the aqueous equilibrium [Mn(H2PO4)(H2O)5]⁺ ⇌ [Mn(HPO4)(H2O)5] + H⁺, ligand, in any protonation state: phosphate | ωB97M-V/SMD//B3LYP-D4 with no outer waters and a literature proton hydration energy (remark: this method missed its lab check; the method's mean absolute error on like measurements is 4.1 log units) | pKa value at 25 °C 4.6 | ΔG° of reaction at 25 °C 26.3 kJ/mol
Ge,Ti-codoped polar orthorhombic Hf0.5Zr0.5O2 (Pca2₁) with 3.12% Ge and 3.12% Ti on the cation sites, σ = 0, single SQS configuration, Hf15Zr15GeTiO64 | r2SCAN+rVV10 (remark: not checked against measurements) | mean electronic dielectric constant 4.93